Computed values

Task: estimate the M11-L result for CH₂P₄ (space group P1, triclinic).
Answer: calculated smallest direct gap 1.792 eV

Task: estimate the optB88-vdW result for In3Ga4P6As (space group Cm) (-2.25% biaxial strain in the (100) plane, other dimensions held).
Answer: calculated smallest direct gap 1.212 eV

Q: What does CAM-B3LYP give for Hg3SSe2 (space group P3m1) (-2% uniaxial strain along [0001])?
A: The calculated smallest direct gap is 2.284 eV.

Q: What does DSH give for GaBN₂ (space group P3m1, trigonal) (+2% biaxial strain in the (0001) plane, other dimensions held)?
A: The calculated smallest direct gap is 5.094 eV.

Task: estimate the r2SCAN50 result for BaNiO2 (space group Cmcm).
Answer: calculated smallest direct gap 6.737 eV

Task: estimate the evGW0@r2SCAN result for SO2 (space group Aea2) (+1% uniaxial strain along [010]).
Answer: calculated smallest direct gap 8.184 eV

Task: estimate the rev-vdW-DF2 result for Bi₄Sb₂Te₉ (space group Cm, monoclinic).
Answer: calculated smallest direct gap 0.160 eV

Q: What does DFT-HSE06 give for Ag₂SnS₂Te (space group Cmc2₁, orthorhombic) (+1.5% uniaxial strain along [100], other dimensions held)?
A: The calculated smallest direct gap is 1.199 eV, the strain energy is 1.107 meV atom⁻¹ and the applied uniaxial stress (σ > 0 for tension) is 0.920 GPa.

Task: estimate the GLLB-SC result for BaYSe₂H (space group P4/mmm, tetragonal).
Answer: calculated smallest direct gap 3.557 eV

Task: estimate the DFT-r2SCAN result for LiAuH₂S₂ (space group Pm, monoclinic) (at 3 GPa).
Answer: calculated smallest direct gap 0.918 eV

Q: What does DFT-HSE06 give for Sr₃MgFe₂O₉ (space group P3̄m1, trigonal) (-3% biaxial strain in the (0001) plane)?
A: The calculated smallest direct gap is 1.900 eV and the maximum local spin moment is 2.709 μB.

Q: What does rev-vdW-DF2 give for Cr₂S₃Se (space group P3m1, trigonal) (+1% biaxial strain in the (0001) plane) (remark: doubtful: the gap is so narrow that the bands may be crossed or inverted)?
A: The calculated smallest direct gap is 0.497 eV.

Task: estimate the DFT-HSE06 result for In₂Ga₃P₄Sb (space group Cm, monoclinic) (-1.2% uniaxial strain along [010]).
Answer: calculated smallest direct gap 1.411 eV

Q: What does DFT-HSE06 give for CsAuHgSe2 (space group Cmme)?
A: The calculated smallest direct gap is 2.438 eV.

Q: What does DFT (LDA) give for CO2 (space group P42/mnm) (at 8 GPa)?
A: The calculated smallest direct gap is 6.330 eV.

Q: What does DFT-HSE06 give for Hf₄Se₂TeS₅ (space group Cm, monoclinic)?
A: The calculated smallest direct gap is 1.076 eV.

Q: What does rev-vdW-DF2 give for C₆H₁₂N₂PdS₄ (space group P1̄, triclinic) (at 6 GPa)?
A: The calculated smallest direct gap is 2.176 eV.

Task: estimate the HSEsol result for BiSF (space group P3m1, trigonal).
Answer: calculated smallest direct gap 2.143 eV

Q: What does DFT-HSE06 give for Sr₃SnTe₄ (space group Pmm2, orthorhombic)?
A: The calculated smallest direct gap is 1.288 eV.

Task: estimate the rSCAN result for Cd₄In₂AsPN₈ (space group Pm, monoclinic) (on the lattice of Zn4In2AsPN8).
Answer: calculated smallest direct gap 1.198 eV

Task: estimate the DFT-HSE06 result for ZrPt₂Se₆ (space group C2/m, monoclinic).
Answer: calculated smallest direct gap 1.208 eV

Task: estimate the DD-PBE0 result for C₄H₄I₂HgN₂ (space group C2/c, monoclinic).
Answer: calculated smallest direct gap 3.587 eV

Task: estimate the DFT-HSE06 result for Ga3B3As4Sb2 (space group P3m1).
Answer: calculated smallest direct gap 0.617 eV

Q: What does GW (G₀W₀@PBE) give for LaSF (space group P4/nmm)?
A: The calculated smallest direct gap is 2.675 eV.
Experimentally, it has an optical gap of 3.0 eV (tetragonal, PbFCl type, diffuse reflectance).